Crystal, Symmetry, Case, Functional, Vacuum work function [eV]
NbPtSi, #62, (2 1 0) face, r2SCAN, 4.66
CaZn5, P6/mmm, (11-20) surface, r2SCAN, 3.92
HfPtSi, #62, (2 1 0) face, r2SCAN, 4.42
V3N2, #12, (1 3 1) face, r2SCAN, 3.49
Zr4WN4, #87, (3 1 0) face, r2SCAN, 2.59
V5Ru2Os, #139, (1 0 4) face, r2SCAN+rVV10, 4.22
YAgSb, #216, (1 1 0) face, r2SCAN+rVV10, 3.94
Y4Ga2O, P21/m, (011) surface, PBEsol, 3.46
monoclinic UFeGe, #11, (1 0 1) face, r2SCAN, 3.95
Ag5Te3, #140, (1 0 0) face, r2SCAN+rVV10, 4.69
orthorhombic PtGe, -, (0 0 1) face, r2SCAN+rVV10, 4.82
LaCu2In2, #129, (1 0 0) face, r2SCAN+rVV10, 3.98